Relaxed structures from a DFT study of interstitial H in a stack of monoclinic HfO2(010) between Mo(110) electrodes

They can include metastable forms and reference structures, such as a clean host or a free molecule. Learned potentials proposed many of the starting structures, and made any amorphous part.

A periodic cell (HHf56Mo75O112), relaxed in r2SCAN:
244
Lattice="10.59 0 0 -1.6816 10.0883 0 0.6864 0.2743 29.7696" pbc="T T T"
Mo 1.236 3.593 0.021
Mo 6.811 7.617 0.017
Mo 9.139 2.895 0.061
Mo 1.402 6.312 0.11
Mo 1.702 8.898 0.062
Mo 9.002 0.202 0.164
Mo 6.683 5.008 0.159
Mo 4.959 0.583 2.136
Mo 2.732 5.292 2.15
Mo 7.612 1.233 2.17
Mo -0.201 1.917 2.236
Mo 2.461 2.596 2.196
Mo 5.165 3.264 2.155
Mo 7.916 3.957 2.183
Mo -0.03 4.599 2.201
Mo 5.4 5.939 2.182
Mo 8.158 6.677 2.203
Mo 0.257 7.264 2.195
Mo 3.019 7.984 2.151
Mo 5.702 8.648 2.168
Mo 8.442 9.338 2.205
Mo 0.545 9.993 2.179
Mo 8.864 0.238 4.415
Mo 0.992 0.912 4.398
Mo 3.702 1.593 4.373
Mo 6.415 2.268 4.374
Mo 9.113 2.931 4.409
Mo 1.246 3.604 4.391
Mo 3.954 4.28 4.374
Mo 6.661 4.96 4.401
Mo 9.379 5.616 4.424
Mo 1.492 6.276 4.38
Mo 4.217 6.967 4.381
Mo 6.933 7.637 4.383
Mo -0.954 8.315 4.43
Mo 1.766 8.98 4.362
Mo 4.468 9.656 4.395
Mo 2.959 7.951 6.535
Mo 4.942 0.554 6.576
Mo 7.649 1.256 6.586
Mo 10.35 1.912 6.631
Mo 2.519 2.611 6.577
Mo 5.193 3.275 6.596
Mo 7.898 3.949 6.628
Mo 0.013 4.619 6.617
Mo 2.711 5.284 6.576
Mo 5.457 5.978 6.611
Mo 0.284 7.322 6.605
Mo 5.686 8.646 6.64
Mo 8.401 9.317 6.64
Mo 0.545 10.018 6.602
Mo 8.123 6.629 6.682
Mo 1.098 0.917 8.696
Mo 6.358 2.242 8.68
Mo 9.153 2.866 8.738
Mo 4.024 7.025 8.654
Mo 1.778 8.983 8.696
Mo 8.768 0.202 8.814
Mo 3.793 1.663 8.847
Mo 1.385 3.545 8.762
Mo 3.922 4.34 8.81
Mo 9.493 5.604 8.756
Mo -0.954 8.324 8.808
Mo 4.531 9.707 8.782
Mo 6.477 5.032 8.87
Mo 1.406 6.195 8.913
Mo 7.022 7.631 8.916
O 3.475 8.569 10.294
O 6.819 3.484 10.371
O 9.43 4.211 10.385
O 0.442 9.198 10.373
O 9.032 1.49 10.547
O 6.725 6.267 10.677
O 3.554 1.462 10.863
O 1.459 6.492 10.969
Hf 5.059 7.431 11.228
Hf 0.026 2.645 11.269
Hf 5.227 2.556 11.376
Hf -0.309 7.435 11.37
Hf 2.677 4.965 11.548
Hf 7.906 4.771 11.695
Hf 2.12 9.74 11.693
Hf 7.447 9.913 11.774
O 0.273 0.839 12.279
O 5.541 0.756 12.277
O 4.425 5.897 12.324
O 9.643 5.865 12.426
O 1.352 3.533 12.646
O 6.031 8.542 12.675
O 3.969 3.507 12.772
O 0.736 8.511 12.847
O 8.664 8.486 12.796
O 9.269 3.416 12.866
O 6.592 3.482 12.854
O 3.348 8.452 12.967
O 8.118 0.851 13.242
O 7.148 5.882 13.283
O 2.915 0.825 13.352
O 1.948 5.818 13.394
Hf 0.116 4.88 13.881
Hf 5.38 4.877 13.881
Hf -0.558 9.885 13.87
Hf 4.683 9.853 13.866
Hf 2.676 2.655 14.161
Hf 8.013 2.6 14.308
Hf 2.003 7.6 14.331
Hf 7.294 7.627 14.288
O 6.207 1.533 14.936
O 0.956 1.584 14.871
O 0.125 6.617 14.94
O 5.427 6.638 14.918
O 4.154 3.911 15.329
O 8.696 9.029 15.331
O 1.502 3.973 15.436
O 9.448 3.993 15.358
O 3.401 9.036 15.439
O 6.054 9.009 15.4
O 6.795 3.988 15.475
O 0.744 9.008 15.483
O 8.906 1.563 15.847
O 2.813 6.609 15.926
O 8.098 6.606 15.854
O 3.478 1.593 15.977
Hf 0.086 2.596 16.448
Hf 5.457 2.604 16.504
Hf -0.708 7.631 16.48
Hf 4.622 7.611 16.491
H 2.946 1.891 16.738
Hf 2.826 4.835 16.911
Hf 8.127 4.847 16.914
Hf 7.308 9.888 16.889
Hf 2.043 9.73 16.966
O 10.755 0.832 17.509
O 4.635 5.83 17.52
O 9.907 5.872 17.544
O 5.431 0.823 17.552
O 1.422 3.423 17.927
O 5.886 8.497 17.94
O 4.059 3.423 18.025
O 6.713 3.437 17.961
O 9.357 3.446 18.018
O 0.605 8.462 17.978
O 8.529 8.497 18.018
O 3.252 8.45 18.087
O 2.804 0.834 18.395
O 8.1 0.823 18.429
O 7.254 5.872 18.446
O 1.984 5.846 18.468
Hf 0.2 4.829 19.068
Hf 5.493 4.841 19.091
Hf -0.642 9.887 19.058
Hf 4.663 9.884 19.087
Hf 2.783 2.576 19.534
Hf 8.09 2.576 19.508
Hf 7.237 7.626 19.505
Hf 1.942 7.592 19.557
O 1.027 1.541 20.119
O 0.173 6.579 20.139
O 5.452 6.596 20.132
O 6.324 1.54 20.151
O 9.506 3.968 20.52
O 8.66 9.008 20.512
O 1.571 3.968 20.626
O 4.213 3.965 20.557
O 6.861 3.971 20.622
O 0.715 9.012 20.627
O 3.369 9.007 20.566
O 6.011 9.004 20.634
O 3.666 1.544 21.042
O 8.98 1.534 21.004
O 8.104 6.585 21.029
O 2.816 6.578 21.08
Hf 0.149 2.592 21.666
Hf 5.451 2.583 21.679
Hf -0.724 7.63 21.667
Hf 4.586 7.611 21.702
Hf 2.873 4.83 22.142
Hf 8.148 4.833 22.106
Hf 2.005 9.869 22.109
Hf 7.295 9.877 22.086
O 5.46 0.83 22.733
O 10.766 0.81 22.681
O 4.656 5.845 22.741
O 9.927 5.853 22.692
O 6.757 3.435 23.131
O 9.391 3.413 23.136
O 1.473 3.465 23.132
O 0.553 8.506 23.14
O 3.2 8.483 23.237
O 5.838 8.483 23.173
O 8.488 8.468 23.168
O 4.119 3.443 23.259
O 8.103 0.786 23.609
O 2.887 0.784 23.682
O 2.03 5.88 23.694
O 7.296 5.867 23.677
Hf 0.217 4.869 24.243
Hf 5.544 4.816 24.313
Hf -0.7 9.894 24.253
Hf 4.596 9.893 24.277
Hf 8.174 2.548 24.67
Hf 2.859 2.556 24.702
Hf 7.19 7.65 24.699
Hf 1.857 7.653 24.723
O 1.085 1.596 25.17
O 0.095 6.639 25.243
O 6.418 1.496 25.364
O 5.412 6.584 25.354
O 9.524 4 25.569
O 8.527 9.062 25.638
O 6.936 3.883 25.789
O 4.308 4.023 25.832
O 3.236 9.055 25.77
O 1.621 3.931 25.894
O 0.567 8.979 25.87
O 5.879 8.98 25.888
O 9.252 1.485 26.09
O 3.881 1.662 26.246
O 2.693 6.648 26.335
O 7.995 6.681 26.31
Hf 4.45 7.659 26.814
Hf 0.353 2.557 26.904
Hf 9.737 7.686 26.881
Hf 5.691 2.548 27.012
Hf 2.967 4.846 27.211
Hf 8.295 4.829 27.171
Hf 7 10.054 27.227
Hf 1.563 10.13 27.251
O 1.51 1.019 27.607
O 10.049 5.825 27.625
O 7.223 1.326 27.915
O 9.35 3.26 27.922
O 4.547 5.986 28.053
O 6.646 4.097 28.296
O 8.525 9.054 28.299
O 4.97 0.358 28.379
Mo 1.717 1.282 29.642
Mo 10.071 6.013 29.621
Mo 5.049 9.985 29.558
Mo 4.585 4.481 29.662
Mo 4.997 7.291 29.712
Mo -0.273 8.572 29.7
Mo 4.348 1.882 29.766
Mo 7.184 2.492 29.759

A periodic cell (HHf56Mo75O112), relaxed in r2SCAN:
244
Lattice="10.59 0 0 -1.6816 10.0883 0 0.6864 0.2743 29.7696" pbc="T T T"
Mo 1.236 3.599 0.017
Mo 6.815 7.621 0.014
Mo 9.141 2.902 0.058
Mo 1.407 6.316 0.106
Mo 1.708 8.905 0.056
Mo 9.005 0.207 0.161
Mo 6.686 5.014 0.16
Mo 4.965 0.586 2.134
Mo 2.738 5.295 2.146
Mo 3.024 7.987 2.147
Mo 7.617 1.236 2.167
Mo -0.197 1.92 2.232
Mo 2.466 2.6 2.193
Mo 5.17 3.267 2.154
Mo 7.922 3.959 2.182
Mo -0.024 4.603 2.197
Mo 5.405 5.942 2.18
Mo 8.164 6.68 2.2
Mo 0.264 7.268 2.191
Mo 5.708 8.65 2.166
Mo 8.447 9.34 2.202
Mo 0.55 9.996 2.176
Mo 8.87 0.237 4.412
Mo 0.998 0.912 4.396
Mo 3.709 1.593 4.369
Mo 6.421 2.267 4.373
Mo 9.119 2.931 4.406
Mo 1.252 3.603 4.387
Mo 3.961 4.28 4.372
Mo 6.667 4.96 4.4
Mo 9.386 5.615 4.42
Mo 1.499 6.275 4.377
Mo 4.223 6.967 4.378
Mo 6.939 7.636 4.381
Mo -0.947 8.314 4.427
Mo 1.772 8.979 4.359
Mo 4.475 9.656 4.392
Mo 2.967 7.947 6.531
Mo 4.948 0.549 6.574
Mo 7.656 1.253 6.583
Mo 10.358 1.907 6.626
Mo 2.527 2.607 6.572
Mo 5.201 3.271 6.595
Mo 7.905 3.945 6.627
Mo 0.02 4.616 6.614
Mo 2.719 5.279 6.573
Mo 5.464 5.973 6.61
Mo 0.29 7.318 6.602
Mo 5.693 8.642 6.636
Mo 8.407 9.311 6.637
Mo 0.553 10.013 6.599
Mo 8.13 6.625 6.681
Mo 4.035 7.019 8.648
Mo 1.102 0.911 8.687
Mo 6.364 2.236 8.682
Mo 9.161 2.86 8.737
Mo 1.784 8.967 8.693
Mo 8.775 0.196 8.806
Mo 3.801 1.655 8.842
Mo 1.39 3.536 8.756
Mo 3.929 4.329 8.813
Mo 9.501 5.596 8.754
Mo -0.946 8.317 8.805
Mo 4.54 9.7 8.778
Mo 6.482 5.027 8.871
Mo 1.417 6.177 8.915
Mo 7.028 7.626 8.92
O 3.48 8.554 10.28
O 6.812 3.477 10.375
O 9.428 4.202 10.384
O 0.453 9.173 10.376
O 9.036 1.477 10.537
O 6.724 6.259 10.679
O 3.563 1.443 10.851
O 1.475 6.449 10.971
Hf 5.04 7.404 11.238
Hf 0.032 2.636 11.275
Hf 5.218 2.552 11.384
Hf -0.29 7.395 11.358
Hf 2.672 4.9 11.571
Hf 7.907 4.757 11.699
Hf 2.114 9.724 11.695
Hf 7.453 9.894 11.756
O 5.533 0.748 12.287
O 0.267 0.824 12.271
O 4.427 5.852 12.321
O 9.647 5.848 12.436
O 1.344 3.52 12.635
O 6.036 8.525 12.662
O 3.971 3.458 12.829
O 0.741 8.466 12.837
O 8.664 8.47 12.793
O 9.272 3.398 12.863
O 6.598 3.466 12.855
O 3.365 8.422 12.945
O 8.128 0.837 13.224
O 2.891 0.781 13.306
O 7.148 5.868 13.284
O 1.959 5.79 13.397
Hf 4.707 9.842 13.842
Hf -0.557 9.861 13.844
Hf 0.132 4.846 13.875
Hf 5.383 4.856 13.89
Hf 2.743 2.553 14.286
Hf 8.019 2.584 14.31
Hf 2.015 7.563 14.31
Hf 7.302 7.612 14.284
O 0.977 1.544 14.896
O 6.263 1.507 14.947
O 0.14 6.59 14.95
O 5.43 6.63 14.914
O 8.711 9.018 15.336
O 1.509 3.946 15.446
O 4.16 3.943 15.37
O 9.45 3.983 15.358
O 0.762 8.983 15.44
O 3.427 9.015 15.41
O 6.071 8.998 15.399
O 6.793 3.974 15.47
O 8.937 1.548 15.837
O 3.599 1.543 15.901
O 2.819 6.603 15.929
O 8.106 6.604 15.853
Hf 0.091 2.597 16.446
Hf 5.413 2.568 16.481
Hf -0.689 7.634 16.467
Hf 4.633 7.596 16.493
Hf 2.103 9.768 16.829
Hf 2.83 4.823 16.911
Hf 8.115 4.838 16.901
Hf 7.317 9.88 16.883
O 10.767 0.839 17.531
H 2.505 1.518 17.536
O 4.636 5.837 17.531
O 9.9 5.885 17.546
O 5.439 0.823 17.572
O 5.893 8.495 17.941
O 1.417 3.432 17.955
O 6.703 3.436 17.961
O 9.354 3.454 18.009
O 8.533 8.497 18.028
O 0.614 8.562 17.96
O 4.055 3.449 18.077
O 3.255 8.469 18.062
O 2.76 0.966 18.299
O 8.107 0.823 18.421
O 7.252 5.872 18.441
O 1.975 5.861 18.463
Hf 5.499 4.838 19.084
Hf 0.181 4.857 19.059
Hf -0.686 9.871 19.087
Hf 4.67 9.883 19.084
Hf 8.084 2.58 19.494
Hf 1.945 7.62 19.525
Hf 7.228 7.619 19.505
Hf 2.781 2.704 19.613
O 1.06 1.556 20.14
O 0.162 6.62 20.117
O 5.452 6.599 20.139
O 6.336 1.54 20.16
O 9.502 3.977 20.514
O 8.649 9.015 20.517
O 4.21 4.004 20.594
O 6.859 3.974 20.625
O 3.367 9.02 20.554
O 6.01 9.006 20.637
O 0.716 9.056 20.596
O 1.56 4.019 20.651
O 3.685 1.548 20.993
O 8.987 1.538 20.992
O 8.105 6.589 21.03
O 2.804 6.605 21.075
Hf 0.137 2.599 21.67
Hf 5.458 2.593 21.68
Hf -0.726 7.633 21.67
Hf 4.581 7.625 21.697
Hf 8.143 4.838 22.107
Hf 2.002 9.883 22.102
Hf 7.282 9.888 22.092
Hf 2.868 4.876 22.173
O 5.445 0.846 22.735
O 10.747 0.823 22.689
O 9.931 5.86 22.685
O 4.645 5.873 22.759
O 6.752 3.445 23.134
O 9.382 3.423 23.137
O 1.467 3.483 23.136
O 0.55 8.521 23.125
O 3.189 8.502 23.233
O 5.83 8.496 23.174
O 8.481 8.476 23.163
O 4.114 3.459 23.261
O 8.087 0.804 23.602
O 2.871 0.808 23.655
O 2.022 5.902 23.71
O 7.293 5.875 23.675
Hf 5.539 4.824 24.322
Hf 0.209 4.88 24.252
Hf -0.707 9.906 24.251
Hf 4.588 9.904 24.28
Hf 2.852 2.57 24.702
Hf 8.166 2.558 24.677
Hf 1.851 7.674 24.73
Hf 7.184 7.658 24.7
O 1.083 1.604 25.17
O 0.085 6.658 25.238
O 6.412 1.505 25.367
O 5.41 6.593 25.359
O 9.513 4.014 25.569
O 8.521 9.072 25.633
O 6.928 3.892 25.794
O 4.299 4.032 25.833
O 3.231 9.068 25.768
O 1.612 3.943 25.892
O 0.56 8.996 25.862
O 5.872 8.991 25.885
O 9.248 1.494 26.086
O 3.874 1.666 26.236
O 2.686 6.662 26.336
O 7.989 6.692 26.31
Hf 4.444 7.671 26.818
Hf 0.349 2.565 26.907
Hf 9.731 7.697 26.882
Hf 5.681 2.551 27.02
Hf 8.286 4.84 27.178
Hf 2.959 4.857 27.214
Hf 6.996 10.062 27.227
Hf 1.558 10.139 27.253
O 1.505 1.028 27.606
O 10.045 5.834 27.619
O 7.225 1.339 27.914
O 9.344 3.269 27.919
O 4.542 5.995 28.05
O 6.633 4.106 28.302
O 8.526 9.061 28.295
O 4.973 0.374 28.369
Mo 1.718 1.286 29.642
Mo 10.077 6.02 29.616
Mo 5.052 9.993 29.554
Mo 4.595 4.483 29.653
Mo 5.002 7.296 29.71
Mo -0.267 8.577 29.696
Mo 4.349 1.886 29.765
Mo 7.189 2.498 29.759

A periodic cell (HHf56Mo75O112), relaxed in r2SCAN:
244
Lattice="10.59 0 0 -1.6816 10.0883 0 0.6864 0.2743 29.7696" pbc="T T T"
Mo 3.666 1.605 0
Mo 1.243 3.589 0.029
Mo 6.807 7.617 0.019
Mo 9.14 2.892 0.063
Mo 1.395 6.313 0.115
Mo 1.685 8.895 0.07
Mo 9 0.203 0.168
Mo 6.683 5.006 0.158
Mo 4.954 0.583 2.135
Mo 2.732 5.29 2.149
Mo 7.607 1.232 2.17
Mo -0.206 1.914 2.237
Mo 2.458 2.591 2.194
Mo 5.163 3.261 2.152
Mo 7.91 3.954 2.183
Mo -0.035 4.597 2.202
Mo 5.397 5.936 2.182
Mo 8.153 6.675 2.207
Mo 0.249 7.258 2.201
Mo 3.015 7.981 2.154
Mo 5.698 8.646 2.169
Mo 8.439 9.336 2.205
Mo 0.54 9.988 2.178
Mo 8.854 0.235 4.413
Mo 0.984 0.91 4.399
Mo 3.697 1.59 4.371
Mo 6.407 2.265 4.375
Mo 9.106 2.928 4.41
Mo 1.24 3.602 4.389
Mo 3.944 4.276 4.371
Mo 6.653 4.957 4.402
Mo 9.368 5.611 4.428
Mo 1.486 6.273 4.378
Mo 4.209 6.966 4.379
Mo 6.928 7.635 4.383
Mo -0.959 8.312 4.435
Mo 1.758 8.979 4.359
Mo 4.462 9.655 4.396
Mo 2.954 7.948 6.531
Mo 4.931 0.55 6.578
Mo 7.639 1.257 6.587
Mo 10.339 1.905 6.619
Mo 2.505 2.605 6.576
Mo 5.186 3.271 6.597
Mo 7.886 3.945 6.639
Mo 0.005 4.616 6.611
Mo 2.707 5.283 6.569
Mo 5.448 5.974 6.609
Mo 0.281 7.32 6.601
Mo 5.676 8.644 6.635
Mo 8.393 9.312 6.641
Mo 0.54 10.017 6.612
Mo 8.107 6.617 6.689
Mo 4.014 7.034 8.649
Mo 1.104 0.901 8.706
Mo 6.333 2.251 8.699
Mo 9.154 2.853 8.733
Mo 1.357 3.531 8.733
Mo 9.485 5.614 8.749
Mo 1.773 8.953 8.703
Mo 8.757 0.2 8.791
Mo 3.905 4.349 8.797
Mo -0.96 8.307 8.797
Mo 4.518 9.705 8.772
Mo 3.798 1.681 8.861
Mo 6.402 5.038 8.906
Mo 1.393 6.173 8.925
Mo 7.004 7.635 8.926
O 9.362 4.223 10.343
O 3.467 8.554 10.26
O 0.418 9.201 10.337
O 6.758 3.496 10.39
O 9 1.487 10.5
O 6.701 6.275 10.666
O 3.55 1.456 10.847
O 1.438 6.469 10.948
Hf -0.01 2.655 11.311
Hf 5.007 7.424 11.278
Hf -0.326 7.421 11.397
Hf 5.182 2.573 11.456
Hf 2.644 4.939 11.646
Hf 7.88 4.746 11.749
Hf 2.084 9.759 11.761
Hf 7.434 9.905 11.752
O 0.276 0.809 12.158
O 5.511 0.775 12.327
O 4.426 5.852 12.325
O 9.601 5.865 12.404
O 1.287 3.617 12.561
O 6.022 8.533 12.659
O 9.246 3.41 12.828
O 0.729 8.48 12.823
O 8.651 8.485 12.768
O 3.926 3.476 12.877
O 6.579 3.464 12.879
O 3.355 8.446 12.932
O 8.163 0.837 13.212
O 2.849 0.784 13.288
O 7.117 5.878 13.275
O 1.943 5.881 13.363
Hf -0.588 9.873 13.838
Hf 5.37 4.845 13.939
Hf 0.137 4.885 13.903
Hf 4.717 9.845 13.89
Hf 7.295 7.608 14.316
Hf 8.083 2.573 14.362
Hf 2.012 7.622 14.373
Hf 2.717 2.489 14.471
O 0.832 1.614 14.68
O 5.431 6.63 14.93
O 0.124 6.661 14.915
O 6.409 1.492 14.981
O 9.463 3.993 15.348
O 8.702 9.021 15.318
O 4.161 3.93 15.419
O 1.461 4.135 15.364
O 3.444 8.993 15.413
O 6.083 8.999 15.401
O 6.808 3.979 15.467
O 0.744 9.05 15.458
O 3.923 1.381 15.67
O 8.114 6.596 15.846
O 8.997 1.556 15.856
O 2.817 6.593 15.925
H 2.145 2.299 16.365
Hf 0.245 2.588 16.454
Hf 5.464 2.557 16.477
Hf 4.613 7.607 16.514
Hf -0.687 7.655 16.481
Hf 2.818 4.799 16.92
Hf 8.159 4.826 16.911
Hf 2.067 9.874 16.923
Hf 7.34 9.904 16.892
O 10.816 0.813 17.497
O 4.62 5.84 17.548
O 9.914 5.896 17.541
O 5.49 0.842 17.597
O 5.903 8.5 17.948
O 4.085 3.418 18.043
O 6.745 3.44 17.97
O 1.404 3.533 18.028
O 9.39 3.457 18.021
O 0.614 8.491 17.964
O 8.544 8.501 18.018
O 3.265 8.496 18.067
O 2.848 0.842 18.432
O 8.144 0.823 18.445
O 7.268 5.877 18.436
O 1.992 5.896 18.469
Hf 5.508 4.836 19.069
Hf 0.196 4.877 19.073
Hf -0.607 9.893 19.054
Hf 4.688 9.883 19.09
Hf 2.794 2.595 19.508
Hf 8.112 2.591 19.488
Hf 1.96 7.631 19.518
Hf 7.252 7.627 19.49
O 1.036 1.559 20.114
O 0.188 6.627 20.147
O 5.474 6.598 20.136
O 6.354 1.544 20.166
O 9.515 3.988 20.533
O 8.677 9.02 20.516
O 4.227 3.986 20.565
O 6.877 3.981 20.628
O 0.733 9.041 20.64
O 3.39 9.026 20.572
O 6.033 9.005 20.645
O 1.58 3.99 20.661
O 9.001 1.554 21.014
O 8.124 6.597 21.032
O 3.679 1.571 21.057
O 2.83 6.603 21.079
Hf 0.172 2.606 21.649
Hf 5.468 2.596 21.659
Hf 4.603 7.615 21.682
Hf -0.705 7.651 21.657
Hf 2.886 4.848 22.122
Hf 8.165 4.843 22.088
Hf 2.023 9.89 22.095
Hf 7.316 9.893 22.067
O 5.475 0.849 22.74
O 10.79 0.824 22.682
O 4.671 5.862 22.746
O 9.942 5.871 22.697
O 6.774 3.446 23.136
O 9.41 3.431 23.142
O 1.491 3.474 23.154
O 0.566 8.519 23.152
O 3.212 8.501 23.246
O 5.848 8.491 23.182
O 8.5 8.486 23.179
O 4.134 3.462 23.268
O 8.12 0.792 23.614
O 2.901 0.791 23.695
O 2.039 5.892 23.702
O 7.309 5.879 23.68
Hf 0.226 4.883 24.226
Hf -0.691 9.905 24.242
Hf 5.555 4.831 24.291
Hf 4.608 9.902 24.259
Hf 8.187 2.56 24.644
Hf 2.862 2.57 24.679
Hf 1.866 7.669 24.707
Hf 7.199 7.663 24.682
O 1.093 1.603 25.175
O 0.103 6.649 25.253
O 6.432 1.506 25.364
O 5.421 6.594 25.358
O 9.547 4.002 25.578
O 8.536 9.072 25.651
O 6.955 3.892 25.784
O 4.332 4.038 25.843
O 3.245 9.066 25.78
O 1.637 3.934 25.912
O 0.575 8.988 25.878
O 5.888 8.99 25.896
O 9.26 1.496 26.094
O 3.898 1.681 26.252
O 2.701 6.661 26.342
O 8.005 6.689 26.313
Hf 4.463 7.665 26.801
Hf 0.356 2.565 26.89
Hf 9.747 7.687 26.863
Hf 5.711 2.569 26.977
Hf 8.309 4.832 27.154
Hf 2.982 4.861 27.193
Hf 1.581 10.15 27.227
Hf 7.017 10.059 27.211
O 1.518 1.027 27.61
O 10.055 5.83 27.635
O 7.216 1.313 27.918
O 9.354 3.26 27.93
O 4.555 5.994 28.061
O 6.668 4.099 28.29
O 8.53 9.061 28.313
O 4.967 0.327 28.398
Mo 1.718 1.287 29.638
Mo 10.065 6.012 29.624
Mo 5.047 9.982 29.56
Mo 4.576 4.483 29.667
Mo 4.995 7.293 29.713
Mo -0.281 8.576 29.705
Mo 7.181 2.49 29.752
